Relaxed structures from a DFT study of Se on O's site in HfZrO4 (P21)

They can include metastable forms and reference structures, such as a clean host or a free molecule. Learned potentials proposed many of the starting structures, and made any amorphous part.

A periodic cell (Hf16O63SeZr16, charge +4), relaxed in r2SCAN with forces of up to 0.14 eV/Å left:
96
Lattice="-0.0046 0 10.5321 10.0993 0 5.2652 -0.0023 10.1551 5.266" pbc="T T T"
O 2.054 0.738 1.965
Zr 1.28 2.629 2.345
Zr 3.792 0.023 2.774
O 2.883 3.325 3.345
O 0.174 6.233 3.802
O 5.151 1.31 3.887
O 0.239 3.656 4.058
O 2.744 0.837 4.546
O 2.843 5.875 4.531
O 7.87 0.635 4.816
Hf 3.841 2.636 5.096
Hf 5.924 0.088 5.374
Hf 1.221 5.019 5.386
O 2.188 3.288 6.011
O 7.276 3.292 6.007
O 2.34 8.442 5.996
O 9.91 1.259 6.364
O 4.681 1.348 6.492
O 4.883 6.387 6.468
O 4.87 3.861 6.64
O 2.207 5.787 7.123
O 7.208 5.789 7.183
O 6.84 0.679 7.3
O 2.204 0.722 7.374
Zr 1.299 7.54 7.648
Zr 6.235 7.628 7.732
Zr 1.193 2.587 7.793
Zr 6.207 2.61 7.752
Zr 8.878 4.997 7.993
Zr 3.977 0.038 8.145
Zr 3.902 5.098 8.062
O 2.92 3.282 8.633
O 7.956 8.276 8.601
O 7.97 3.146 8.653
O 2.828 8.388 8.662
Se 9.42 0.513 8.969
O 0.108 1.275 9.092
O 5.251 6.383 9.147
O 0.192 6.503 9.115
O 5.3 1.329 9.257
O 0.212 3.889 9.311
O 5.27 3.859 9.313
O 5.183 8.913 9.304
O 0.157 9.198 9.495
O 7.915 5.7 9.801
O 2.839 5.867 9.784
O 2.909 0.797 9.888
O 8.063 0.768 10.044
Hf 8.978 7.414 10.246
Hf 3.921 2.595 10.369
Hf 3.882 7.599 10.356
Hf 8.904 2.725 10.552
Hf 6.189 5.117 10.717
Hf 1.167 5.163 10.678
Hf 6.163 0.022 10.795
Hf 1.394 10.133 10.998
O 2.204 3.329 11.226
O 7.311 8.394 11.177
O 7.195 3.326 11.287
O 2.231 8.323 11.299
O 10.012 1.324 11.669
O 9.953 6.277 11.68
O 4.851 6.384 11.746
O 4.819 1.306 11.807
O 10.072 8.737 11.845
O 4.848 3.848 11.92
O 4.872 8.917 11.915
O 9.91 3.844 11.975
Zr 8.454 9.882 12.021
O 2.153 5.778 12.43
O 7.228 5.837 12.42
O 7.215 0.754 12.53
Zr 6.196 2.601 13.04
Zr 6.249 7.629 13.039
Zr 1.212 7.581 13.051
Zr 3.877 5.138 13.315
Zr 8.92 5.167 13.331
O 7.992 8.341 13.756
O 7.93 3.282 13.896
O 2.913 8.379 13.9
O 5.256 6.373 14.397
O 5.246 3.849 14.583
O 0.21 8.829 14.614
O 5.288 8.923 14.623
O 7.899 5.873 15.088
Hf 8.943 2.618 15.592
Hf 3.92 7.629 15.612
Hf 8.88 7.637 15.627
Hf 1.27 10.125 15.903
Hf 6.224 5.096 15.963
O 7.273 8.422 16.506
O 9.886 6.373 16.965
O 9.918 3.807 17.142
O 4.9 8.938 17.212
O 9.959 8.892 17.282
Zr 8.908 10.1 18.597

A periodic cell (Hf16O63SeZr16, charge -2), relaxed in r2SCAN with forces of up to 0.31 eV/Å left:
96
Lattice="-0.0046 0 10.5321 10.0993 0 5.2652 -0.0023 10.1551 5.266" pbc="T T T"
O 0.102 1.47 0.915
O 2.368 0.84 1.787
Zr 1.283 2.778 2.252
Zr 3.87 0.036 2.808
O 2.945 3.233 3.348
Se 0.24 1.024 3.607
O 5.249 1.286 3.873
O 0.17 6.346 3.921
O 0.172 3.844 4.071
O 7.891 0.719 4.503
O 2.957 0.642 4.647
O 2.815 5.815 4.579
Hf 3.862 2.518 5.104
Hf 6.21 0.021 5.497
Hf 1.144 5.072 5.465
O 2.192 3.282 5.947
O 7.225 3.385 5.948
O 2.193 8.373 6.031
O 4.887 1.301 6.505
O 4.829 6.366 6.519
O 4.848 3.838 6.657
O 7.419 1.095 6.928
O 2.217 0.693 7.193
O 2.137 5.803 7.195
O 7.203 5.832 7.202
Zr 1.172 2.513 7.729
Zr 6.257 2.633 7.704
Zr 1.125 7.646 7.798
Zr 6.232 7.652 7.763
Zr 3.834 5.09 8.07
Zr 8.898 5.115 8.101
O 2.906 3.237 8.552
O 7.96 8.307 8.644
O 2.866 8.366 8.637
O 7.892 3.365 8.67
O 0.184 1.21 9.008
O 5.281 1.309 9.11
O 0.176 6.235 9.125
O 5.22 6.356 9.146
O 0.191 3.744 9.331
O 5.221 3.845 9.336
O 5.316 8.884 9.322
O 0.186 8.633 9.478
O 7.796 0.706 9.771
O 2.895 0.763 9.765
O 2.824 5.841 9.805
O 7.866 5.892 9.87
Hf 3.921 2.529 10.327
Hf 3.894 7.618 10.323
Hf 8.896 2.542 10.372
Hf 8.971 7.662 10.389
Hf 1.134 5.103 10.639
Hf 1.24 0.037 10.665
Hf 6.216 5.091 10.727
Hf 1.258 9.993 10.848
O 2.272 3.38 11.092
O 7.217 3.284 11.227
O 2.194 8.192 11.291
O 7.385 8.53 11.356
O 9.901 1.236 11.714
O 4.907 1.297 11.706
O 4.804 6.345 11.747
O 9.874 6.362 11.766
O 4.727 8.867 11.805
O 4.86 3.812 11.947
O 9.897 3.799 11.931
O 9.927 8.929 11.95
O 7.215 0.723 12.426
O 2.103 5.638 12.507
O 7.157 5.765 12.463
Zr 6.222 2.542 12.998
Zr 6.116 7.681 13.023
Zr 1.21 7.562 13.075
Zr 8.347 9.753 13.169
Zr 8.858 5.068 13.34
Zr 3.984 10.153 13.329
Zr 3.886 5.082 13.354
O 7.941 3.211 13.841
O 7.932 7.924 13.943
O 2.898 8.298 13.901
O 5.207 6.349 14.456
O 5.244 3.817 14.607
O 0.228 8.872 14.632
O 5.153 8.855 14.688
O 7.937 5.676 15.172
Hf 8.86 2.501 15.635
Hf 8.906 7.511 15.706
Hf 3.822 7.603 15.693
Hf 6.187 5.108 15.976
Hf 6.204 10.151 15.964
O 7.262 8.378 16.536
O 9.926 6.345 17.048
O 9.854 3.892 17.167
O 4.852 8.89 17.242
O 9.964 8.844 17.306
Zr 8.904 10.151 18.573

A periodic cell (Hf16O63SeZr16, charge -1, atomic moments summing to 0.7 μB), relaxed in r2SCAN with forces of up to 0.37 eV/Å left:
96
Lattice="-0.0046 0 10.5321 10.0993 0 5.2652 -0.0023 10.1551 5.266" pbc="T T T"
O 0.019 1.448 0.949
O 2.349 0.865 1.781
Zr 1.273 2.797 2.249
Zr 3.849 0.045 2.794
O 2.934 3.251 3.338
Se 0.26 1.054 3.619
O 5.242 1.291 3.851
O 0.163 6.36 3.918
O 0.171 3.858 4.053
O 7.895 0.766 4.532
O 2.951 0.646 4.641
O 2.815 5.845 4.572
Hf 3.849 2.532 5.097
Hf 6.197 0.072 5.411
Hf 1.145 5.087 5.453
O 2.181 3.29 5.936
O 7.226 3.318 5.95
O 2.217 8.387 6.028
O 4.847 1.308 6.473
O 4.835 6.368 6.509
O 4.847 3.84 6.653
O 7.228 0.93 7.05
O 2.19 0.704 7.202
O 2.134 5.798 7.195
O 7.205 5.826 7.196
Zr 1.163 2.545 7.715
Zr 6.235 2.615 7.713
Zr 1.154 7.641 7.797
Zr 6.235 7.649 7.758
Zr 3.914 0.021 8.062
Zr 3.84 5.097 8.063
Zr 8.897 5.115 8.098
O 2.907 3.239 8.544
O 2.876 8.373 8.642
O 7.893 3.351 8.651
O 7.943 8.334 8.662
O 0.185 1.244 9.022
O 5.25 1.291 9.097
O 0.181 6.26 9.127
O 5.224 6.361 9.147
O 0.211 3.783 9.296
O 5.218 3.839 9.328
O 5.308 8.888 9.33
O 0.181 8.654 9.483
O 7.802 0.684 9.771
O 2.876 0.762 9.772
O 2.838 5.869 9.807
O 7.865 5.895 9.863
Hf 3.908 2.531 10.324
Hf 3.907 7.642 10.339
Hf 8.893 2.55 10.367
Hf 8.956 7.668 10.389
Hf 1.151 5.133 10.633
Hf 1.216 0.049 10.685
Hf 6.209 0.004 10.716
Hf 6.207 5.089 10.708
Hf 1.246 10.003 10.845
O 2.249 3.379 11.078
O 7.201 3.277 11.205
O 2.226 8.228 11.312
O 7.394 8.566 11.388
O 9.894 1.247 11.72
O 4.902 1.306 11.702
O 4.811 6.367 11.747
O 9.879 6.374 11.761
O 4.849 3.827 11.935
O 9.884 3.815 11.908
O 4.834 8.918 11.868
O 9.955 8.925 11.959
O 7.215 0.732 12.441
O 2.108 5.65 12.5
O 7.156 5.76 12.45
Zr 6.222 2.563 12.985
Zr 6.142 7.624 13.021
Zr 1.211 7.569 13.087
Zr 8.423 9.737 13.188
Zr 8.912 0.016 13.319
Zr 8.873 5.093 13.327
Zr 3.884 5.088 13.357
O 7.945 3.236 13.818
O 7.954 7.921 13.941
O 2.912 8.32 13.9
O 5.219 6.348 14.457
O 5.242 3.817 14.6
O 0.22 8.886 14.643
O 5.206 8.887 14.643
O 7.945 5.666 15.174
Hf 8.906 2.563 15.597
Hf 8.91 7.515 15.719
Hf 3.851 7.627 15.681
Hf 6.197 5.085 15.98
O 7.264 8.378 16.543
O 9.854 3.909 17.133
O 9.939 6.36 17.053
O 4.858 8.897 17.235
O 9.97 8.855 17.319

A periodic cell (Hf16O63SeZr16, charge +1, atomic moments summing to 0.8 μB), relaxed in r2SCAN with forces of up to 0.15 eV/Å left:
96
Lattice="-0.0046 0 10.5321 10.0993 0 5.2652 -0.0023 10.1551 5.266" pbc="T T T"
O 2.2 0.816 1.932
Zr 1.267 2.907 2.232
Zr 3.887 0.028 2.822
O 2.935 3.229 3.339
Se 0.473 1.007 3.584
O 5.26 1.292 3.86
O 0.135 6.337 3.914
O 0.167 3.823 4.029
O 2.798 5.874 4.548
O 7.897 0.754 4.555
O 2.998 0.608 4.685
Hf 3.86 2.525 5.113
Hf 6.199 0.061 5.416
Hf 1.142 5.079 5.435
O 2.185 3.288 5.928
O 7.224 3.284 5.951
O 2.228 8.399 6.028
O 10.051 1.423 6.269
O 4.849 1.305 6.494
O 4.84 6.369 6.482
O 4.849 3.837 6.64
O 7.165 0.81 7.14
O 2.198 0.687 7.246
O 2.132 5.789 7.179
O 7.208 5.829 7.168
Zr 1.174 2.543 7.697
Zr 6.219 2.608 7.711
Zr 6.236 7.64 7.747
Zr 1.181 7.624 7.776
Zr 3.842 5.091 8.041
Zr 3.92 0.023 8.097
Zr 8.879 5.109 8.077
O 2.923 3.22 8.536
O 7.909 3.31 8.626
O 7.923 8.345 8.678
O 2.869 8.374 8.652
O 0.171 1.25 9.019
O 5.273 1.295 9.141
O 0.149 6.298 9.107
O 5.216 6.362 9.135
O 0.212 3.798 9.265
O 5.238 3.841 9.302
O 5.293 8.891 9.33
O 0.143 8.7 9.471
O 7.92 0.724 9.76
O 2.833 5.864 9.792
O 7.849 5.885 9.842
O 2.88 0.753 9.851
Hf 3.922 2.549 10.322
Hf 3.902 7.626 10.328
Hf 8.854 2.573 10.377
Hf 8.927 7.647 10.392
Hf 1.131 5.152 10.599
Hf 1.185 0.043 10.674
Hf 6.24 0.029 10.724
Hf 6.189 5.099 10.685
Hf 1.303 9.948 10.902
O 2.23 3.356 11.048
O 7.214 3.31 11.206
O 2.234 8.162 11.331
O 7.373 8.541 11.424
O 9.941 1.237 11.638
O 4.86 1.292 11.736
O 4.798 6.356 11.745
O 9.878 6.364 11.749
O 4.849 3.828 11.914
O 9.881 3.805 11.895
O 4.868 8.905 11.909
O 9.966 8.912 11.964
O 7.241 0.784 12.417
O 7.155 5.801 12.44
O 2.059 5.557 12.506
Zr 6.205 2.576 12.996
Zr 6.111 7.575 13.002
Zr 1.211 7.532 13.12
Zr 8.567 9.825 13.184
Zr 8.904 0 13.314
Zr 8.881 5.085 13.305
Zr 3.861 5.069 13.361
O 7.925 3.259 13.824
O 2.918 8.334 13.9
O 7.828 8.137 13.97
O 5.21 6.348 14.43
O 5.233 3.821 14.592
O 5.257 8.902 14.615
O 0.208 8.87 14.665
O 7.91 5.741 15.12
Hf 8.912 2.568 15.58
Hf 8.892 7.542 15.716
Hf 3.86 7.646 15.67
Hf 6.202 5.078 15.966
O 7.295 8.437 16.575
O 9.929 6.376 17.035
O 9.822 3.931 17.082
O 4.886 8.912 17.221
O 9.998 8.846 17.354

A periodic cell (Hf16O63SeZr16, charge +3, atomic moments summing to 0.8 μB), relaxed in r2SCAN with forces of up to 0.24 eV/Å left:
96
Lattice="-0.0046 0 10.5321 10.0993 0 5.2652 -0.0023 10.1551 5.266" pbc="T T T"
O 2.096 0.779 2.053
Se 0.776 0.898 3.303
O 2.952 3.24 3.351
O 5.24 1.283 3.879
O 0.114 6.304 3.916
O 0.16 3.779 4.025
O 2.771 5.902 4.523
O 2.876 0.671 4.63
O 7.892 0.756 4.558
Hf 3.88 2.572 5.126
Hf 6.204 0.064 5.441
Hf 1.137 5.066 5.441
O 2.203 3.314 5.937
O 7.22 3.279 5.949
O 2.256 8.446 6.045
O 10.066 1.406 6.328
O 4.816 1.291 6.482
O 4.841 6.368 6.485
O 4.857 3.838 6.632
O 7.156 0.809 7.147
O 2.142 5.808 7.163
O 7.212 5.848 7.155
O 2.196 0.645 7.262
Zr 1.186 2.526 7.67
Zr 6.222 2.606 7.71
Zr 6.238 7.618 7.748
Zr 1.2 7.605 7.768
Zr 3.844 5.08 8.034
Zr 3.925 0.015 8.115
Zr 8.857 5.107 8.068
Zr 3.983 10.138 8.085
O 2.927 3.201 8.522
O 7.905 3.311 8.621
O 2.856 8.409 8.676
O 7.894 8.362 8.713
O 0.144 1.229 9
O 0.145 6.325 9.104
O 5.209 6.365 9.142
O 5.291 1.291 9.158
O 0.211 3.797 9.249
O 5.235 3.844 9.295
O 5.267 8.906 9.331
O 0.12 8.757 9.493
O 8.028 0.735 9.695
O 2.825 5.866 9.778
O 7.83 5.882 9.834
O 2.873 0.75 9.9
Hf 3.923 2.552 10.314
Hf 3.896 7.601 10.334
Hf 8.829 2.589 10.377
Hf 8.913 7.61 10.404
Hf 1.117 5.158 10.563
Hf 6.28 0.038 10.704
Hf 6.176 5.096 10.689
Hf 1.297 9.882 10.932
O 2.221 3.349 11.028
O 7.205 3.316 11.216
O 10.056 1.252 11.44
O 2.234 8.122 11.358
O 7.399 8.564 11.462
O 4.843 1.269 11.756
O 4.78 6.346 11.76
O 9.882 6.351 11.751
O 4.84 3.817 11.912
O 9.87 3.791 11.896
O 4.87 8.896 11.912
O 9.983 8.894 11.961
O 7.285 0.836 12.37
O 7.152 5.812 12.433
O 2.013 5.453 12.528
Zr 1.291 3.084 12.764
Zr 6.202 2.589 12.999
Zr 6.107 7.566 13.011
Zr 1.215 7.496 13.149
Zr 8.558 9.786 13.158
Zr 8.879 5.09 13.302
Zr 3.875 5.076 13.364
O 7.913 3.272 13.843
O 2.913 8.343 13.913
O 7.819 8.146 13.985
O 5.21 6.35 14.439
O 5.238 3.832 14.581
O 5.265 8.903 14.625
O 0.196 8.828 14.67
O 7.917 5.751 15.121
Hf 8.899 2.575 15.567
Hf 8.893 7.548 15.724
Hf 3.865 7.644 15.668
Hf 1.158 10.153 15.879
Hf 6.215 5.081 15.96
O 7.332 8.478 16.603
O 9.941 6.387 17.033
O 9.791 3.944 17.056
O 4.929 8.91 17.216
O 10.007 8.847 17.39
Zr 8.857 10.113 18.593

A periodic cell (Hf16O63SeZr16, charge +6), relaxed in r2SCAN with forces of up to 0.24 eV/Å left:
96
Lattice="-0.0046 0 10.5321 10.0993 0 5.2652 -0.0023 10.1551 5.266" pbc="T T T"
O 0.052 1.341 0.815
O 2.178 0.786 1.937
Zr 1.314 2.62 2.223
Zr 3.8 0.039 2.891
O 2.895 3.291 3.311
O 5.203 1.269 3.912
O 0.271 3.703 3.91
O 0.037 6.291 3.856
O 2.796 0.871 4.6
O 7.828 0.761 4.703
Hf 3.847 2.578 5.094
Hf 1.194 5.088 5.348
Hf 5.992 0.049 5.446
O 0.151 1.386 5.809
O 2.261 3.431 5.942
O 7.349 3.369 5.966
O 2.453 8.335 6.304
O 4.951 6.313 6.412
O 4.791 1.303 6.527
O 4.941 3.804 6.615
O 2.285 5.795 7
O 7.165 0.7 7.211
O 2.252 0.814 7.275
O 0.182 8.987 7.299
Zr 1.186 2.57 7.61
Zr 6.279 2.518 7.704
Zr 6.194 7.584 7.742
Zr 8.949 4.96 7.913
Zr 1.383 7.434 7.897
Zr 3.884 4.993 7.975
Zr 3.906 0.055 8.185
O 8.031 3.113 8.544
O 2.886 3.297 8.596
O 7.835 8.161 8.746
O 2.617 8.63 9.011
O 5.186 6.302 9.1
O 5.305 1.257 9.21
O 0.251 3.92 9.159
O 0.019 6.457 9.19
O 5.28 3.785 9.253
O 5.166 8.855 9.387
O 7.779 5.537 9.563
O 2.678 6.061 9.559
O 2.866 0.902 9.861
O 7.897 0.768 10.038
O 9.842 9.029 10.025
Hf 3.926 2.573 10.328
Hf 8.917 2.721 10.384
Hf 8.645 7.16 10.397
Hf 3.879 7.57 10.375
Hf 1.181 5.146 10.6
Hf 6.148 5.014 10.654
Hf 6.094 0.014 10.873
Hf 1.471 9.984 10.978
O 2.278 3.419 11.182
O 7.232 3.329 11.265
O 7.36 8.526 11.303
O 2.452 8.299 11.601
Zr 8.807 10.01 11.646
O 4.921 6.36 11.729
O 10.034 6.405 11.725
O 4.802 1.301 11.809
O 9.878 3.884 11.817
O 4.883 3.824 11.88
O 4.935 8.899 12.043
O 7.45 6.109 12.05
O 2.254 5.765 12.289
O 7.217 0.801 12.527
O 0.191 8.985 12.54
Zr 6.222 2.552 13.016
Zr 6.201 7.607 13.018
Zr 8.942 5.171 13.232
Zr 1.376 7.423 13.197
Zr 3.873 5.039 13.26
O 9.939 1.42 13.932
O 7.859 3.47 13.862
O 7.895 8.542 14.076
O 5.131 6.348 14.316
O 2.585 8.697 14.327
Se 8.88 9.936 14.318
O 5.212 3.812 14.551
O 5.217 8.853 14.684
O 7.637 5.997 14.753
O 2.646 6.096 14.827
O 9.917 9.015 15.315
Hf 8.992 2.657 15.402
Hf 3.916 7.568 15.659
Hf 6.219 4.991 15.882
Hf 8.647 7.28 15.906
Hf 1.53 9.885 16.01
O 7.369 8.589 16.716
O 9.942 3.822 16.999
O 10.03 6.371 17.036
O 4.89 8.892 17.3
O 7.48 6.042 17.351
Zr 8.778 9.947 18.696

A periodic cell (Hf16O63SeZr16, charge +5, atomic moments summing to 0.8 μB), relaxed in r2SCAN with forces of up to 0.19 eV/Å left:
96
Lattice="-0.0046 0 10.5321 10.0993 0 5.2652 -0.0023 10.1551 5.266" pbc="T T T"
O 2.211 0.822 1.913
Zr 1.296 2.622 2.244
Zr 3.808 0.027 2.862
O 2.88 3.318 3.319
O 0.027 6.276 3.827
O 5.183 1.269 3.897
O 0.262 3.687 3.926
O 2.749 0.875 4.586
O 7.835 0.736 4.734
Hf 3.822 2.579 5.086
Hf 1.192 5.086 5.34
Hf 5.982 0.064 5.438
O 0.097 1.393 6.021
O 2.244 3.423 5.951
O 7.334 3.374 5.97
O 10.078 1.308 6.185
O 2.448 8.358 6.283
O 4.92 6.325 6.421
O 4.763 1.314 6.509
O 4.92 3.81 6.617
O 2.281 5.793 6.992
O 7.112 0.717 7.183
O 2.27 0.837 7.294
O 0.274 9.057 7.35
Zr 6.268 2.522 7.702
Zr 1.167 2.573 7.65
Zr 6.203 7.595 7.722
Zr 8.912 4.979 7.88
Zr 1.396 7.433 7.895
Zr 3.877 5.003 7.989
Zr 3.915 0.05 8.18
O 8.014 3.135 8.545
O 2.875 3.31 8.61
O 7.863 8.165 8.699
O 2.67 8.608 8.969
Se 9.182 0.048 9.055
O 5.183 6.313 9.094
O 0.034 6.433 9.142
O 5.301 1.264 9.195
O 0.23 3.903 9.183
O 5.26 3.788 9.261
O 5.184 8.86 9.372
O 7.746 5.548 9.531
O 2.674 6.066 9.566
O 2.868 0.891 9.868
O 7.939 0.797 10.006
O 9.817 8.994 10.096
Hf 3.913 2.564 10.339
Hf 8.916 2.712 10.396
Hf 8.634 7.143 10.367
Hf 3.9 7.58 10.38
Hf 1.167 5.153 10.596
Hf 6.135 5.019 10.655
Hf 6.144 0.014 10.825
Hf 1.451 10.01 11.03
O 2.26 3.41 11.186
O 7.318 8.496 11.249
O 7.236 3.335 11.257
O 2.438 8.313 11.575
O 4.898 6.338 11.719
O 10.032 6.426 11.7
O 4.843 1.294 11.783
O 9.885 3.896 11.819
Zr 8.745 9.909 11.762
O 4.882 3.812 11.889
O 7.448 6.079 12.033
O 4.934 8.903 12.034
O 2.242 5.76 12.287
O 7.242 0.774 12.528
O 0.212 9.006 12.584
Zr 6.231 2.537 13.013
Zr 6.259 7.635 13.049
Zr 8.932 5.15 13.22
Zr 1.37 7.418 13.181
Zr 3.885 5.054 13.257
O 7.897 3.378 13.84
O 7.924 8.377 13.953
O 10.034 1.367 14.074
O 5.15 6.351 14.333
O 2.583 8.689 14.302
O 5.213 3.805 14.547
O 5.21 8.868 14.679
O 7.661 5.874 14.76
O 2.646 6.1 14.824
O 9.935 9.018 15.32
Hf 8.981 2.623 15.457
Hf 3.91 7.59 15.649
Hf 8.622 7.318 15.773
Hf 6.187 5.003 15.897
Hf 1.485 9.918 16.026
O 7.335 8.558 16.646
O 9.937 3.826 17.015
O 10.005 6.406 16.979
O 7.447 6.039 17.339
O 4.902 8.906 17.281
Zr 8.806 9.974 18.743

A periodic cell (Hf16O63SeZr16), relaxed in r2SCAN with forces of up to 0.30 eV/Å left:
96
Lattice="-0.0046 0 10.5321 10.0993 0 5.2652 -0.0023 10.1551 5.266" pbc="T T T"
O 2.176 0.567 1.858
Zr 1.256 2.392 2.293
Zr 3.884 0.023 2.839
O 2.998 3.158 3.263
O 0.084 1.067 3.734
O 5.279 1.262 3.853
O 0.165 6.397 3.886
Se 0.322 3.609 4.264
O 2.808 0.807 4.532
O 2.887 5.831 4.566
Hf 3.857 2.583 5.097
Hf 1.15 0.013 5.389
Hf 6.216 0.016 5.411
Hf 1.276 5.354 5.67
O 2.15 8.244 5.923
O 7.272 3.307 5.963
O 2.395 3.459 6.118
O 9.951 1.24 6.34
O 4.835 1.28 6.436
O 4.847 6.364 6.46
O 4.929 3.838 6.689
O 0.031 4.003 6.911
O 2.168 0.737 7.136
O 7.217 0.751 7.106
O 7.162 5.785 7.214
O 2.225 5.933 7.343
Zr 6.226 2.549 7.7
Zr 6.217 7.612 7.748
Zr 1.225 2.598 7.756
Zr 1.158 7.709 7.811
Zr 3.845 0.024 8.021
Zr 8.892 5.088 8.041
Zr 3.899 5.065 8.087
O 7.866 3.176 8.647
O 7.902 8.396 8.588
O 2.92 3.265 8.665
O 2.875 8.388 8.652
O 0.193 1.268 9.066
O 5.227 1.272 9.126
O 5.208 6.36 9.136
O 0.206 6.341 9.178
O 5.262 3.825 9.347
O 0.167 8.832 9.344
O 5.229 8.889 9.328
O 0.202 3.794 9.414
O 7.769 0.506 9.708
O 2.864 0.748 9.81
O 7.859 5.894 9.798
O 2.865 5.811 9.889
Hf 8.904 7.636 10.331
Hf 8.557 2.175 10.434
Hf 3.92 2.553 10.357
Hf 3.847 7.617 10.377
Hf 1.16 5.086 10.721
Hf 6.221 5.122 10.702
O 2.237 3.284 11.223
O 2.177 8.377 11.232
O 7.26 8.404 11.24
O 7.227 3.365 11.264
O 9.938 1.322 11.693
O 4.846 6.364 11.738
O 4.85 1.277 11.764
O 9.859 6.463 11.807
O 4.873 3.83 11.928
O 4.855 8.896 11.919
O 9.939 8.908 11.886
O 7.343 0.901 12.228
O 7.195 5.796 12.449
O 2.141 5.804 12.479
Zr 6.214 2.598 13.023
Zr 1.154 7.636 12.994
Zr 6.21 7.609 12.985
Zr 8.871 10.072 13.221
Zr 8.923 0.052 13.304
Zr 3.837 5.063 13.321
Zr 8.918 5.121 13.361
O 7.959 8.216 13.837
O 7.945 3.271 13.863
O 2.854 8.361 13.873
O 5.228 6.345 14.384
O 0.159 8.902 14.548
O 5.253 3.822 14.612
O 5.221 8.876 14.569
O 7.873 0.758 15.016
O 7.902 5.816 15.146
Hf 8.921 2.551 15.617
Hf 3.869 7.604 15.608
Hf 8.894 7.614 15.641
Hf 1.189 10.102 15.879
Hf 6.213 5.092 15.972
Hf 6.1 10.095 15.973
O 7.201 8.354 16.506
O 9.872 6.355 17.029
O 9.907 3.784 17.197
O 4.826 8.89 17.205
O 9.887 8.914 17.177

A periodic cell (Hf16O63SeZr16, charge +2), relaxed in r2SCAN with forces of up to 0.17 eV/Å left:
96
Lattice="-0.0046 0 10.5321 10.0993 0 5.2652 -0.0023 10.1551 5.266" pbc="T T T"
O 2.189 0.49 1.823
Zr 1.344 2.33 2.278
Zr 3.889 0.005 2.827
O 0.079 1.076 3.72
O 5.263 1.286 3.859
O 0.156 6.333 3.91
O 2.802 0.811 4.495
Se 0.651 3.394 4.511
O 2.886 5.806 4.563
Hf 3.956 2.538 5.023
Hf 1.167 -0.001 5.402
Hf 6.217 0.012 5.428
Hf 1.216 5.509 5.642
O 2.059 3.323 5.734
O 2.088 8.136 5.902
O 7.301 3.391 6.039
O 9.992 1.246 6.316
O 4.881 1.301 6.44
O 4.845 6.372 6.482
O 4.815 3.816 6.623
O 0.083 4.045 6.967
O 2.191 0.791 7.11
O 7.277 0.852 7.069
O 7.161 5.806 7.223
O 2.216 5.896 7.318
Zr 6.253 2.587 7.703
Zr 6.191 7.643 7.747
Zr 1.158 2.554 7.846
Zr 1.148 7.702 7.846
Zr 3.838 0.032 8.015
Zr 3.905 5.118 8.106
Zr 8.826 5.122 8.052
O 2.909 3.279 8.541
O 7.882 8.386 8.604
O 8.043 3.228 8.724
O 2.887 8.364 8.651
O 0.162 1.226 9.064
O 5.228 1.285 9.093
O 0.205 6.323 9.2
O 5.225 6.383 9.164
O 5.3 3.832 9.293
O 5.231 8.91 9.32
O 0.17 8.838 9.352
O 0.138 3.761 9.527
O 7.74 0.53 9.678
O 2.845 0.774 9.784
O 7.873 5.886 9.824
O 2.865 5.801 9.894
Hf 3.929 2.554 10.309
Hf 3.85 7.622 10.39
Hf 8.874 7.653 10.354
Hf 8.539 2.13 10.489
Hf 6.216 5.137 10.719
Hf 1.161 5.07 10.764
O 2.25 3.255 11.177
O 7.251 3.394 11.278
O 2.185 8.391 11.251
O 7.265 8.441 11.273
O 4.851 1.29 11.74
O 9.945 1.304 11.718
O 4.843 6.379 11.757
O 9.8 6.493 11.846
O 4.877 3.845 11.881
O 4.859 8.911 11.917
O 9.944 8.919 11.89
O 7.361 0.938 12.186
O 2.156 5.819 12.482
O 7.181 5.802 12.468
Zr 6.215 2.618 12.986
Zr 1.149 7.623 12.993
Zr 6.213 7.618 13.009
Zr 8.875 10.08 13.213
Zr 8.896 0.012 13.288
Zr 3.852 5.076 13.3
Zr 8.893 5.114 13.4
O 3.067 3.136 13.735
O 7.937 3.253 13.885
O 7.954 8.242 13.852
O 2.826 8.387 13.892
O 5.213 6.354 14.402
O 0.136 8.866 14.543
O 5.295 3.83 14.586
O 5.207 8.88 14.561
O 7.849 0.759 14.995
O 7.87 5.847 15.152
Hf 8.86 2.491 15.649
Hf 3.854 7.599 15.598
Hf 8.891 7.621 15.648
Hf 1.187 10.065 15.858
Hf 6.087 10.093 15.95
Hf 6.187 5.124 15.963
O 7.203 8.388 16.529
O 9.854 6.344 17.04
O 4.799 8.892 17.183
O 9.892 8.903 17.179
O 10.034 3.799 17.451
